{"compound": "H-terminated AlN(0001) apart from the reaction site", "system": "reaction Ga(C2H5)3(g) + NH2* → NH(Ga(C2H5)2)* + C2H6(g) (exchange with a surface group; the two bonds swap partners) at a surface Al atom, fractional H surface coverage 0.75, Al-H at a neighbouring site, slab supercell with 1.00 nm² surface area per side", "method": "HSE06-D3(BJ)//r²SCAN+rVV10", "remark": "not checked against measurements; a higher saddle may lie on the way; a lower path may exist; the saddle covers only a later part of the step; the saddle covers only part of the step; the saddle may be that of another motion; the surface rearranged as it relaxed", "reverse barrier (from an intermediate) [eV]": 1.94}
{"compound": "a Si dangling bond (backed by three Si) near the interface of HfO2 on Si(001)", "system": "0.7 Å into the Si from interface 2, the lower (001) face of Si against HfO2, total charge 0, reaction: Si-H + H2O → Si-OH + H2", "method": "r²SCAN+rVV10", "remark": "one path at one site in one model; an end point may not be fully relaxed; more than one step, with one saddle converged; the path dips below its end; not checked against measurements", "reverse barrier [eV]": 1.51}
{"compound": "Ga dangling bond (back-bonds to two As and one O) near Al₂O₃ on In₀.₅Ga₀.₅As(001) with a cation-terminated surface", "system": "0.5 Å into the In0.5Ga0.5As from interface 2, the lower cation-terminated (001) face of In0.5Ga0.5As against Al2O3, total charge 0, reaction: among the atoms of Ga-H + H′2, a step that breaks In-H and H-H and forms Ga-H, In-O and H-H", "method": "HSE", "remark": "one path at one site in one model; a more direct path may be much lower; not checked against measurements", "reverse barrier [eV]": 0.76}
{"compound": "hydroxylated α-cristobalite SiO₂(101) with 4.9 single silanols per nm²", "system": "reaction O-H* + SiMe3(OMe) + NH3 → O-SiMe3* + MeOH + NH3 (first ligand exchange), periodic surface cell, 1.63 nm²", "method": "ωB97M-V//r²SCAN+rVV10 with a CCSD(T) cluster correction", "remark": "r2SCAN+rVV10 missed its lab check on barriers; a higher saddle may lie on the way; a lower path may exist; the saddle covers only a later part of the step; the saddle covers only part of the step", "reverse barrier (from the adsorbed products) [eV]": 1.27}
{"compound": "a Si dangling bond (backed by three C) near the interface of SiO2 on 4H-SiC(11-20)", "system": "0.8 Å into the 4H-SiC from interface 1, total charge 0, reaction: Si-H + H′2 → Si-H′ + HH′", "method": "HSE", "remark": "one path at one site in one model; an end point may not be fully relaxed; the products have a lower arrangement; this method missed its lab check", "reverse barrier [eV]": 2.49, "reaction energy (final less initial state) [eV]": 0.12}
{"compound": "clean (111)B surface of GaAs with 2×2 reconstruction", "system": "reaction H2S(g) → SH* + H* (dissociative adsorption) at two atoms of one trimer (bare As and bare As), periodic surface cell, 1.66 nm²", "method": "rev-vdW-DF2//r²SCAN+rVV10", "remark": "r2SCAN+rVV10 missed its lab check on barriers; other bonds change too", "reverse barrier [eV]": 0.16}
{"compound": "OH-terminated β-Ga₂O₃(010) with 5.8 terminal OH/nm² plus 5.8 bridging OH/nm²", "system": "reaction O-GaMe2* + O → O-GaOMe* + Me (ligand's substitution by a radical; following O-H* + GaMe3 → O-GaMe2* + CH4; the grafted Ga is bonded to one O and one OH of the surface), periodic surface cell, 1.37 nm²", "method": "rev-vdW-DF2//r²SCAN+rVV10", "remark": "not checked against measurements; a lower path may exist; its electronic state is in doubt", "reverse barrier (from the adsorbed products) [eV]": 1.71}
{"compound": "β-Si₃N₄(0001) terminated with 6.0 NH₂ and 6.0 NH groups per nm²", "system": "reaction N-SiH3* + N2H4 → N-SiH2(NHNH2)* + H2 (co-reactant's ligand exchange; following N-H* + SiH3(NiPr2) → N-SiH3* + HNiPr2; the grafted Si is bonded to one NH of the surface), slab area 1.50 nm² per cell", "method": "HSE06-D3(BJ)//r²SCAN+rVV10 with a ωB97M-V cluster correction", "remark": "r2SCAN+rVV10 missed its lab check on barriers; a higher saddle may lie on the way; the saddle covers only a later part of the step; the saddle covers only part of the step", "reverse barrier (from the adsorbed products) [eV]": 1.59}
{"compound": "hydroxylated α-Al₂O₃(0001), with 15.3 bridging OH per nm²", "system": "reaction O-H* + (O)2SiH(NMe2)* → (O)3SiH* + HNMe2 (later ligand exchange; following O-H* + SiH(NMe2)3 → O-SiH(NMe2)2* + HNMe2 and then O-H* + O-SiH(NMe2)2* → (O)2SiH(NMe2)* + HNMe2; the grafted Si is bonded to two O of the surface), slab area 1.37 nm² per cell", "method": "r²SCAN+rVV10", "remark": "this method missed its lab check on barriers; a higher saddle may lie on the way; the by-product is still bonded", "reverse barrier (from the adsorbed products) [eV]": 0.88}
{"compound": "a Si dangling bond (backed by two Si and one Ge) near the interface of SiO2 on Si0.75Ge0.25(110) strained to Si", "system": "0.8 Å into the Si0.75Ge0.25 from interface 2, total charge 0, reaction: Si• + H2O → Si-OH + H", "method": "r²SCAN", "remark": "one path at one site in one model; the bonds that change differ from those named; the released atom ends up bonded, not free; not checked against measurements", "reverse barrier [eV]": 0.45}
{"compound": "bare anatase TiO2(001)", "system": "etch step *TiCl + HCl(g) → *TiCl-Cl + H (on 1 O) (HCl splitting its H-Cl bond; once the site has reacted with 1 HCl), 1.28 nm² cell", "method": "ωB97M-V//r²SCAN+rVV10", "remark": "not checked against measurements; a barrierless path may exist; a higher saddle may lie on the way; other bonds change too; the product isn't quite the equation's; the saddle covers only a later part of the step; the saddle covers only part of the step; the surface is metastable, as it has a lower form", "reverse barrier [eV]": 0.81}
{"compound": "a-Si₂N₂O slab carrying 1.7 NH₂, 3.4 OH and 3.4 NH per nm² of surface", "system": "etch step (*NH)(*O)SiF2 + HF(g) + H2O(g) → (*NH)SiF3 + *OH + H2O(g) (HF breaking the Si-O back bond, with H2O as the proton's relay; once the site has reacted with 1 HF), at the Si coordinated before reaction to two F (1.58, 1.60 Å), one O (1.62 Å) and one N (1.68 Å), the 1.62 Å bond breaking, 1.18 nm² cell", "method": "rev-vdW-DF2//r²SCAN+rVV10", "remark": "r2SCAN+rVV10 missed its lab check on barriers; a higher saddle may lie on the way; a lower path may exist; its edge-sharing tetrahedra may be unusually reactive; one patch of a glass that a learned potential made; one site of one small amorphous model; the saddle covers only a later part of the step; the saddle covers only part of the step; the surface is metastable, as it has a lower form", "reverse barrier (from the adsorbed products) [eV]": 2.15}
{"compound": "hydroxylated (110) face of rutile SnO₂ with 4.7 terminal OH and 4.7 bridging OH per nm²", "system": "reaction O-Sn(tBu)(NMe2)2* + H2O → O-Sn(tBu)(NMe2)(OH)* + HNMe2 (co-reactant's ligand exchange; following O-H* + Sn(tBu)(NMe2)3 → O-Sn(tBu)(NMe2)2* + HNMe2; the grafted Sn is bonded to one O of the surface), periodic surface cell, 1.29 nm²", "method": "r²SCAN+rVV10", "remark": "this method missed its lab check on barriers; a lower path may exist; other bonds change too; sensitive to the slab's thickness", "reverse barrier (from the adsorbed products) [eV]": 0.63, "overall barrier (largest rise from any state to a later one, desorption included) [eV]": 0.59}
{"compound": "SiO2 on Si0.5Ge0.5(001) strained to Si", "system": "Si dangling bond (backed by two Si and one Ge, a centre of the Pb family) near the interface, 0.9 Å into the Si0.5Ge0.5 from interface 1, total charge 0, reaction: Si• + H2O → Si-OH + H", "method": "r²SCAN", "remark": "one path at one site in one model; the bonds that change differ from those named; the released atom ends up bonded, not free; may include a change elsewhere in the stack; not checked against measurements", "reverse barrier [eV]": 1.14}
{"compound": "missing O atom near the interface of SiO₂ on a relaxed Si₀.₂₅Ge₀.₇₅(001) substrate", "system": "0.1 Å into the Si0.25Ge0.75 from interface 1, total charge +1, reaction: Si-H-Si → Si-Si + H on a nearby anion", "method": "HSE", "remark": "one path at one site in one model; the products have a lower arrangement; not checked against measurements", "reverse barrier [eV]": 1.23, "reaction energy (final less initial state) [eV]": 0.69}
{"compound": "three-coordinated Si bonded to one Ge, one O and one Si near the interface of HfO₂/SiO₂ on Si₀.₅Ge₀.₅(001) biaxially strained to Si", "system": "0.4 Å into the Si0.5Ge0.5 from interface 4, the lower (001) face of Si0.5Ge0.5 against SiO2, total charge 0, reaction: among the atoms of Si• + HF, a step that breaks Hf-F and forms Si-F", "method": "HSE", "remark": "one path at one site in one model; a more direct path may be much lower; the products have a lower arrangement; not checked against measurements", "reverse barrier [eV]": 0.78}
{"compound": "clean m-HfO₂(1̄11)", "system": "etch step *HfCl + HCl(g) → *HfCl-Cl + H (on 1 O), where Cl is shared with Hf (HCl splitting its H-Cl bond; once the site has reacted with 1 HCl), 1.31 nm^2 surface supercell", "method": "ωB97M-V//r²SCAN+rVV10", "remark": "not checked against measurements; a higher saddle may lie on the way; a lower path may exist; other bonds change too; the product isn't quite the equation's; the saddle covers only a later part of the step; the saddle covers only part of the step", "reverse barrier [eV]": 0.29}
{"compound": "Si(100)-(2×1):Cl with one Cl per dimer atom", "system": "etch step (*Si)SiCl3 + H2O(g) → *SiH + SiCl3(OH)(g) (H2O breaking the last Si-Si back bond; once the site has reacted with 2 Cl2), supercell cross-section 1.18 nm²", "method": "rev-vdW-DF2//r²SCAN+rVV10", "remark": "r2SCAN+rVV10 missed its lab check on barriers; includes the strain of a crowded layer; may include the relief of strain in an etched pit; the saddle covers only part of the step; the saddle may be that of another motion", "reverse barrier (from the adsorbed products) [eV]": 3.51}
{"compound": "Si₀.₇₅Ge₀.₂₅(001) 2×1 surface with spectator H adatoms away from the reaction site", "system": "reaction Ge2H6(g) → GeH3* + GeH3* (dissociative adsorption) at the two atoms of one dimer (bare Si and bare Si), periodic surface cell, 2.41 nm²", "method": "RPBE//r²SCAN+rVV10", "remark": "r2SCAN+rVV10 missed its lab check on barriers; a lower path may exist; a structure isn't fully relaxed; one random arrangement of the alloy; other bonds change too; the product isn't quite the equation's", "reverse barrier [eV]": 1.66}
{"compound": "an In dangling bond (backed by two P and one O) near the interface of Al2O3 on In-terminated InP(001)", "system": "0.4 Å into the InP from interface 2, the lower cation-terminated (001) face of InP against Al2O3, total charge +1, reaction: In-H + H on an anion → bare In + H2", "method": "HISS", "remark": "one path at one site in one model; the atom ends bonded to another, not bare; not checked against measurements", "reverse barrier [eV]": 0.38, "reaction energy (final less initial state) [eV]": 0.47}
{"compound": "clean IrO₂(110)", "system": "etch step *Ir + *OH + HF(g) → *Ir-F + H2O(g) (HF turning OH into H2O; once the site has reacted with 1 HF), 1.20 nm^2 surface supercell", "method": "RPBE//r²SCAN+rVV10", "remark": "not checked against measurements; its electronic state is in doubt; other bonds change too; the saddle covers only part of the step", "reverse barrier (from the adsorbed products) [eV]": 0.13}
{"compound": "clean aluminum (111) surface", "system": "reaction SiH3* → SiH2* + H* (further dissociation; following SiH4 → SiH3* + H*; the grafted Si is bonded to one Al of the surface), periodic surface cell, 1.10 nm²", "method": "r²SCAN+rVV10", "remark": "not checked against measurements; other bonds change too", "reverse barrier [eV]": 0.29}
{"compound": "Si0.5Ge0.5(100)-(2×1), with one Cl on each dimer atom", "system": "etch step (*Si)SiCl3 + *Ge-Cl → *Si-*Ge + SiCl4(g), where the two that stay were already bonded before the step (SiCl4 leaving, with a neighbour's Cl; once the site has reacted with 2 HCl), at the Si that starts bonded to Cl at 2.04, Cl at 2.04, Cl at 2.04 and Si at 2.38 Å, whose 2.38 Å bond breaks, 1.22 nm² cell", "method": "RPBE//r²SCAN+rVV10", "remark": "r2SCAN+rVV10 missed its lab check on barriers; includes the strain of a crowded layer; may include the relief of strain in an etched pit; one random arrangement of the alloy", "reverse barrier (from the adsorbed products) [eV]": 1.30}
{"compound": "Ga dangling bond with two Sb and one O back-bond near the Al₂O₃/Ga-terminated GaSb(001) interface", "system": "0.2 Å into the GaSb from interface 1, the upper cation-terminated (001) face of GaSb against Al2O3, total charge +1, reaction: Ga-H + H on an anion → bare Ga + H2", "method": "r²SCAN", "remark": "one path at one site in one model; not checked against measurements", "reverse barrier [eV]": 0.14}